Calculated properties

[RPBE//r2SCAN+rVV10] amorphous Si2N2O terminated with 1.7 NH2, 3.4 OH and 3.4 NH groups per nm², etch step (*N)(*O)2Si(NH2) + HF(g) + HF(g) → (*N)(*O)2SiF + HF(g) + NH3(g) (HF replacing NH2, with a second HF as the proton's relay), at the Si atom initially bonded to two O (1.63, 1.64 Å) and two N (1.71, 1.72 Å), 1.71 Å bond cleaved, 1.18 nm² surface cell (remark: not checked against measurements; its edge-sharing tetrahedra may be unusually reactive; one patch of a glass that a learned potential made; one site of one small amorphous model; the surface is metastable, as it has a lower form): ΔE_rxn with reactants and products at infinite separation = -0.94 eV, reaction energy from separated reactants to adsorbed products = -1.46 eV, ΔE_des for removal of both gas-phase products = 0.52 eV
[rev-vdW-DF2] Co(acac)2 adsorbed on Si-terminated CoSi2(111) precovered with 8.1 H per nm², 1.49 nm² cell, acac: acetylacetonate (remark: this method missed its lab check on clean surfaces; the layer has a lower arrangement that the search missed): adsorption energy E_ads (negative = bound) = -2.05 eV
[HSE] polar Pca2₁ ZrO2 with cation-site Sc and anion-site H fractions of 6.25% and 3.12% respectively, at zero stress, single quasirandom Zr30Sc2O62H2 supercell without domain walls, tensor axes: 1 long axis, 3 along P (P = 0 in fluorite) (remark: not checked against measurements): second-order elastic constant C11 = 347 GPa, second-order elastic constant C22 = 391 GPa, second-order elastic constant C33 = 391 GPa, second-order elastic constant C23 = 128 GPa, second-order elastic constant C13 = 99 GPa, second-order elastic constant C12 = 131 GPa
[PW6B95-D3(BJ)//ωB97X-D3(BJ)] reactant complex of the gas-phase reaction Ru(C2H5)Cp(CO)2 + Si(CH3)(OSiH3)3 → Ru(CH3)Cp(CO)2 + Si(OSiH3)3(CH2CH3), singlet; second reactant: a molecular model of a methyl; surface modeled: a low-k organosilicate (remark: not checked against measurements): enthalpy at 298 K with respect to the infinitely separated reactants = -24.9 kJ/mol
[DD-PBE0 on HSE06 geometries] beta-gallium oxide (#12), Si–Be defect pair (Si_Ga–Be_Ga), charge +1, spin 1/2, on the Ga site with 4 O at a mean 1.84 Å and the Ga site with 4 O at a mean 1.84 Å, about Cs symmetry, nucleus: Si with 4 O at 1.64 to 1.65 Å, part of the defect, 3.22 Å from the atom with the most spin: integrated spin magnetization in the atom's Voronoi volume = -0.001 electrons
[r2SCAN+rVV10] RuO4 on the (0001) surface of θ-TaN with a full NH layer in the positions of the next N, molecular adsorption, coverage 1.12 nm⁻² (remark: an idealized termination; a bond of the surface opens): shortest interfacial O-Ta bond, adsorbate O to substrate Ta = 1.92 Å, N-H(surf)···O hydrogen bond length (shortest, H···O) = 1.91 Å, largest Ru-O bond length change, adsorbed minus free molecule = 0.270 Å
[r²SCAN] zinc-blende GaP (F-43m), O on P's site next to a vacancy of Ga, charge 0, C3v symmetry, local vibrational mode: the highest of 2, 2-fold degenerate: harmonic vibrational frequency = 444 cm^-1, harmonic wavenumber for a supercell of 64 lattice sites with single-k-point sampling = 445 cm^-1, harmonic vibrational frequency with ¹⁸O substituted for ¹⁶O at the defect O atom = 423 cm^-1
[r2SCAN+rVV10 on r2SCAN geometries] fluorinated m-HfO2(001) (7.6 bridging F nm⁻²), further modified with 0.9 nm⁻² of O each replaced by 2 F, recoil ejection of HfF4 from the surface, whole-group outward normal kick of HfF4 (shared ligands counted), surface bonds 3 Hf-O + 3 F-Hf, Hf depth 1.70 Å below the highest atom, 1.06 nm² cell at 0 K (remark: not checked against measurements): ΔE for removal of neutral HfF4 to infinity (all atoms frozen) = 12.03 eV
[rev-vdW-DF2] H-transfer step from adsorbed CHCHCCCHCHCC to the Rh(100) surface, CHCHCCCHCHCC* → CCHCCCHCHCC* + H*: stretched C-H bond length in the TS geometry (bond breaking) = 1.59 Å, magnitude of the imaginary frequency at the transition state in the rigid-slab approximation = 762 cm^-1, Bader charge on the adsorbate in the transition state (net) = -1.03 e, zero-point energy correction to the forward activation energy = -0.13 eV
[PBEsol on r2SCAN geometries] RuSi (ruthenium monosilicide) (#221), vacancy-assisted Pd migration, replacing ruthenium, with a ruthenium-site vacancy as its partner (remark: not checked against measurements; an upper bound; activation energies built on it missed their lab check): 3D migration barrier = 3.88 eV, highest saddle-point energy for solute jumps, relative to the most stable solute–vacancy pair = 2.32 eV
[r²SCAN] VSi2 (vanadium disilicide) (#180), one He atom captured by the Si monovacancy, 7 Si and 5 V around the helium atom (remark: rough, from a coarse k-mesh): defect relaxation volume = 2.2 Å3
[r²SCAN] Si_Hf in an amorphous-HfO2 stack with TiN(001) electrodes on both sides, at interface 1: 3.1 Å into the amorphous HfO2 from the electrode's outer plane, 1 N + 5 O neighbours, 8.6×10¹³ cm⁻² (remark: one site in one model; the defect moves or rebonds away from this site; includes a wider rearrangement of the stack; only its sign was checked against measurements): ΔΦB,n (> 0 when the effective work function increases) = -0.10 eV
[r2SCAN on r2SCAN+rVV10 geometries] bare C54-TiSi2(001), surface Ti atom (bonded to 8 Si, and to Cl and W of the adsorbate; level with the adsorbate-free surface's top heavy atom; one of 2 alike) beside reacted WCl5 (split into Cl4W (on Si and Ti) and Cl (on Ti)), coverage 0.64 per nm² (remark: the thin slab distorts; the surface is metastable, as it has a lower form; other products may be lower): ground-state Bader charge of Ti = 1.33 e, Ti Bader charge (core-hole state, incl. hole charge) = 0.95 e
[HISS] rutile titanium dioxide (#136), Re-for-Ti substitution (Re_Ti), μ_tot(q = 0) = 3 μB, μ_tot(q = -1) = 4 μB (remark: the spin is unsure; depends on the cell's size; the host also self-traps holes; such values missed their lab check): photon energy of vertical emission on hole capture at charge -1, if radiative = 2.31 eV
[LAK on r2SCAN geometries] amorphous indium zinc oxide with an atomic In:Zn ratio of 1:5, Zn atom (bonded to 4 O at 1.92 to 1.98 Å) (the lower in coupling of 2 such), non-defective cell, melt-quench realization 3 (remark: such values missed their lab check; a learned potential made the glass): C_Q (e²qQ/h) of ⁶⁷Zn = 11.8 MHz
[PBEsol on HSE06 geometries] baddeleyite (zirconia), Sc–Ga defect pair (Sc_Zr–Ga_Zr), charge -1, spin 1/2, about C1 symmetry, nucleus: Zr with 7 O at 2.05 to 2.27 Å, 3.68 Å from the atom with the most spin (remark: this charge is never the stable one): CQ(⁹¹Zr) = -24.2 MHz, integrated spin magnetization in the atom's Voronoi volume = -0.002 electrons